Computed values

At the r²SCAN level, Cs2ZnF5 (P4/mmm) (-1% biaxial strain in the (001) plane) shows a volume of 21.1 Å³/atom.
According to r²SCAN, VTiSiC3 (P3m1) (+3.6% shear, axes [11-20] and [1-100]) has a density of states within about 0.2 eV of the Fermi level of 0.395 states/eV per atom, an energy relative to the unstrained cell of 5.180 meV/atom and a shear stress of 3.999 GPa.
According to MACE-MPA-0 (machine-learned potential), In5NP3As (R3m) has a shear modulus (Hill average) of 26.67 GPa, a Young's modulus (Hill average) of 70.88 GPa, an elastic constant C11 of 109.2 GPa, an elastic constant C12 of 50.16 GPa, an elastic constant C13 of 43.87 GPa and an elastic constant C33 of 128.2 GPa.
At the PET-OMAD-S (machine-learned potential) level, AuAlS2 (I-42d) shows a formation energy of -0.59 eV/atom.
According to HSE06, NbW2Au3 (P4/mmm) has a calculated band gap of 0.00 eV.
At the PBEsol level, Rb2MgO2 (Ibam) shows an electron effective mass of 0.33 m_e.
According to vdW-DF-cx, ZrTiTa2Si2 (P4mm) has a density of states within about 0.2 eV of the Fermi level of 0.472 states/eV per atom.
According to SCAN0, ZrSnO4 (I-4m2) has a calculated band gap of 5.99 eV.
According to PBEsol, Zr6Ti4AgPd (I4/mmm) has a bulk modulus of 113 GPa.
At the r²SCAN level, Sc2Ti4O11 (C2/m) shows a volume of 11.8 Å³/atom.
At the AM05 level, ordered Sr0.75Ca0.25O (Cmmm) shows a volume of 16.3 Å³/atom.
At the MACE-MPA-0 (machine-learned potential) level, ordered Sr0.25Ba0.75S (Cmmm) shows a lowest optical phonon at the zone centre (negative if imaginary) of 67.01 cm⁻¹.
At the PBEsol level, ordered CaMg1.5Zn0.5 (R-3m) shows a formation energy of -0.14 eV/atom.
According to MACE-MPA-0 (machine-learned potential), PtNi2Zn (I-4m2) has an elastic constant C44 of 93.24 GPa, a Poisson's ratio (Hill average) of 0.341, a longitudinal speed of sound in a polycrystal of 4.706 km/s, a transverse speed of sound in a polycrystal of 2.311 km/s and an elastic Debye temperature of 330.6 K.
According to PBEsol, YInSc2Te2 (P4mm) (+1.6% biaxial strain in (001), no Poisson relaxation) has a density of states within about 0.2 eV of the Fermi level of 0.981 states/eV per atom, an energy relative to the unstrained cell of 4.433 meV/atom and a mean in-plane stress, positive in tension of 1.787 GPa.
At the r²SCAN level, TaW2Ti2 (I4/mmm) (cell parameters taken from TaW2Mo2) shows a mean distance to the nearest neighbour of 2.702 Å and a mean distance from the Ti site to its 8 nearest neighbours of 2.783 Å.